formula; space group; system; theory; remark; result
ordered ZnS0.5Se0.5; P3m1; uniaxial strain ∥ [11-20]: +3%; PBE; -; "E_strain 4.338 meV/atom; uniaxial stress (tension positive) 2.254 GPa"
ordered Sn0.5Ge0.25Si0.25; Pm; under +2.4% shear between [010] and [100]; SevenNet-0 (machine-learned potential); -; "E_strain 0.779 meV/atom; shear stress τ 0.361 GPa"
KLaSn2O6; P4/mmm; biaxially strained by +1.6% in the (001) plane; PET-OMat-S (machine-learned potential); -; "E_strain 5.996 meV/atom; ⟨σ_∥⟩ (tension positive) 4.207 GPa"
NbRu; P4/mmm; +2.4% uniaxial strain along [110], other dimensions held; PET-OMat-S (machine-learned potential); -; "E_strain 8.123 meV/atom; uniaxial stress (tension positive) 6.555 GPa"
LaCuOSe; P4/nmm; uniaxial strain ∥ [100]: -2%; PBEsol; -; "E_strain 3.218 meV/atom; uniaxial stress (tension positive) -2.848 GPa"
LaInO3; R-3c; uniaxial strain ∥ [0001]: -1%; PBEsol; -; "E_strain 0.692 meV/atom; uniaxial stress (tension positive) -1.553 GPa"
Mg2TiSiO6; R3; +1.2% uniaxial strain along [11-20]; PET-OMat-S (machine-learned potential); -; "E_strain 1.179 meV/atom; uniaxial stress (tension positive) 3.328 GPa"
Sb2Te3; R-3m; (0001) biaxial strain, ε_∥ = +2%, ε_⊥ = 0; PBE+D3(BJ); -; "E_strain 7.551 meV/atom; ⟨σ_∥⟩ (tension positive) 1.862 GPa"
SnSb2Se2Te2; R3m; uniaxial strain ∥ [1-100]: +2%; LDA; -; "E_strain 2.101 meV/atom; uniaxial stress (tension positive) 1.192 GPa"
Sc2InGaSe6; R3; +2% biaxial strain in the (0001) plane; PBEsol; -; "E_strain 6.096 meV/atom; ⟨σ_∥⟩ (tension positive) 2.097 GPa"
ordered W0.5Mo0.5Se2; Pmma; biaxially strained by -0.5% in the (001) plane; r2SCAN+D3(BJ); -; "E_strain 0.416 meV/atom; ⟨σ_∥⟩ (tension positive) -0.659 GPa"
cubic LaAlO3; Pm-3m; uniaxial strain ∥ [111]: -3%; PBEsol; -; "E_strain 12.47 meV/atom; uniaxial stress (tension positive) -12.35 GPa"
Lu2Si2O7; C2/m; biaxially strained by +2% in the (010) plane; MACE-MPA-0 (machine-learned potential); -; "E_strain 8.136 meV/atom; ⟨σ_∥⟩ (tension positive) 5.090 GPa"
GeS; -; free-standing 2D crystal, +1% equibiaxial in-plane strain; PBEsol; doubtful: it relaxed to a cell whose proportions differ from the given one's by over 8%; "E_strain 1.488 meV/atom; average in-plane stress (tensile positive) 0.646 N/m"
RuCo2NiSi8; Pmmm; biaxially strained by -0.75% in the (001) plane; PET-OMat-S (machine-learned potential); -; "E_strain 0.919 meV/atom; ⟨σ_∥⟩ (tension positive) -1.476 GPa"
rutile TiO2; -; biaxially strained by +1.5% in the (001) plane; GFN1-xTB (tight binding); -; "E_strain 2.887 meV/atom; ⟨σ_∥⟩ (tension positive) 3.228 GPa"
InGaSeTe; Cm; -1.5% biaxial strain in the (100) plane, other dimensions held; MACE-MPA-0 (machine-learned potential); -; "E_strain 4.137 meV/atom; ⟨σ_∥⟩ (tension positive) -1.762 GPa"
wurtzite AlSb; -; under +1.5% shear between [11-20] and [0001]; SevenNet-0 (machine-learned potential); -; "E_strain 0.344 meV/atom; shear stress τ 0.243 GPa"
CdGeN2; R3m; biaxially strained by +1% in the (0001) plane; PET-OMAD-S (machine-learned potential); -; "E_strain 1.640 meV/atom; ⟨σ_∥⟩ (tension positive) 1.983 GPa"
BaSnHf2O6; Amm2; uniaxial strain ∥ [100]: +1%; MACE-MPA-0+D3(BJ) (machine-learned potential); -; "E_strain 1.129 meV/atom; uniaxial stress (tension positive) 2.472 GPa"
zinc-blende GaSb; -; uniaxial strain ∥ [111]: -3%; LDA; -; "E_strain 8.208 meV/atom; uniaxial stress (tension positive) -2.968 GPa"
NbW2Ge3Si3; I4mm; -1% biaxial strain in the (100) plane; PBEsol; doubtful; E_strain 3.176 meV/atom
Ba2ZrTiO6; P4/mmm; biaxially strained by -1% in the (110) plane; PET-OMAD-S (machine-learned potential); -; "E_strain 2.917 meV/atom; ⟨σ_∥⟩ (tension positive) -3.524 GPa"
ordered Sn0.5Ge0.4Si0.1; Cm; uniaxial strain ∥ [010]: +3%; PET-OMat-S (machine-learned potential); -; "E_strain 5.555 meV/atom; uniaxial stress (tension positive) 2.024 GPa"
Pb4SnSe5; I4/mmm; biaxially strained by +1.2% in the (001) plane; SevenNet-l3i5 (machine-learned potential); -; "E_strain 2.930 meV/atom; ⟨σ_∥⟩ (tension positive) 1.281 GPa"
WMoS4; P-6m2; +4.5% biaxial strain in the (0001) plane, other dimensions held; PET-OMAD-S+D3(BJ) (machine-learned potential); -; "E_strain 60.53 meV/atom; ⟨σ_∥⟩ (tension positive) 12.00 GPa"
CaMnBi2; I-4m2; +4.5% uniaxial strain along [100], other dimensions held; PET-OMat-S (machine-learned potential); -; "E_strain 11.81 meV/atom; uniaxial stress (tension positive) 2.927 GPa"
SnHfO4; P-421m; uniaxial strain ∥ [110]: +3%; SevenNet-0 (machine-learned potential); -; "E_strain 10.47 meV/atom; uniaxial stress (tension positive) 8.612 GPa"
PbSnSSe; R3m; biaxially strained by +0.8% in the (0001) plane; LAK; doubtful: it relaxed to a cell whose proportions differ from the given one's by over 8%; "E_strain 0.704 meV/atom; ⟨σ_∥⟩ (tension positive) 0.466 GPa"
NaBiO2; C2/c; uniaxial strain ∥ [001]: -1.5%; MACE-MPA-0 (machine-learned potential); -; "E_strain 1.246 meV/atom; uniaxial stress (tension positive) -1.684 GPa"
CdZnSSe; P3m1; biaxially strained by -2% in the (0001) plane; Stillinger-Weber (force field); -; "E_strain 7.987 meV/atom; ⟨σ_∥⟩ (tension positive) -2.728 GPa"
LiPt4Au2Cd; Pmmm; (001) biaxial strain, ε_∥ = +2.4%, ε_⊥ = 0; PET-MAD-S 1.6 (machine-learned potential); -; "E_strain 17.98 meV/atom; ⟨σ_∥⟩ (tension positive) 7.100 GPa"